formula; space group; functional; magnetic moment [μB per atom]
FeMgRh2; P4/mmm; r²SCAN; 1.13
CsF6FeSc; C2; r2SCAN+U; 0.44
V12Zn3Si; Pmmm; r²SCAN; 0.00
K3Mn2O8; R-3m; r2SCAN+U; 0.08
δ-gadolinium pyrosilicate; Pnma; r²SCAN; 0.00
NASICON-type Fe2Na4O12P3; -; r2SCAN+U; 0.00
CoFeLa2O6; R-3; r2SCAN+U; 0.50
LaRh3Pd2; P6/mmm; r²SCAN; 0.00